The etch step *Ru + *Cl → RuCl(g) (the Ru is an adatom, and takes Cl from the terrace) on Ru(0001) whose terrace holds 1.0 Cl atoms per nm² (A = 1.01 nm² per surface cell) was studied in rev-vdW-DF2//r2SCAN+rVV10 (remark: not checked against measurements), where its energy change to the adsorbed product in its lowest-energy binding mode found equals 0.02 eV. Within RPBE//rev-vdW-DF2, conversion of the ring species cyclo[C(CC)CHCHCHCHCH]* to cyclo[C(CC)CCHCHCHCH]* with release of H* onto Mo(111) (remark: not checked against measurements) is found to have a reaction energy for separately adsorbed reactants and products of -0.27 eV. Within RPBE//r2SCAN+rVV10, the reaction O-H* + O-SiPh(OMe)2* → (O)2SiPh(OMe)* + MeOH (later ligand exchange; following O-H* + SiPh(OMe)3 → O-SiPh(OMe)2* + MeOH; the grafted Si is bonded to one O of the surface) on amorphous SiO₂ with an areal OH density of 4.1 groups/nm² (lateral cell area of 1.45 nm²) (remark: not checked against measurements; may be largely strain; one patch of a glass that a learned potential made) is found to have a reaction energy including product desorption of 0.54 eV, a ΔE_r to the adsorbed product state, prior to desorption of 0.82 eV and an energy required to desorb the gaseous product of -0.29 eV. Within rev-vdW-DF2, RhH(CO)(ads) → Rh(CO)(ads) + H(ads) on the Rh(111) surface (remark: this method puts whole depositions too far uphill) is found to have a reaction energy for separately adsorbed reactants and products of 0.02 eV. Within HSE06-D3(BJ)//r2SCAN+rVV10, the reaction SiHCl(g) → SiHCl* (addition to dangling bonds; the Si atom bridges the two sites) at the two atoms of the upper terrace's last dimer (bare Si and bare Si) on stepped silicon (001)-(2×1) surface, rebonded SB edge structure, all other surface sites capped by H (lateral cell area of 4.73 nm²) (remark: not checked against measurements) is found to have a product energy referenced to the separated reactants of -3.36 eV. The reaction Hf(NMe2)4 → C8H23HfN4* + H* (by C-H scission; Hf(NMe2)4 = tetrakis(dimethylamido)hafnium) at a full inhibitor layer of ethanol (bound by EtOH → C2H5O* + ½ H2; 4.7 per nm²) on bare Cu(111) (1.48 nm² cell) was studied in optB88-vdW//r2SCAN+rVV10 (remark: not checked against measurements; a product has no bond to the surface, and might desorb; the inhibitors move aside, over an unknown barrier), where its reaction energy with the products still adsorbed, referenced to the separated reactants equals 0.48 eV.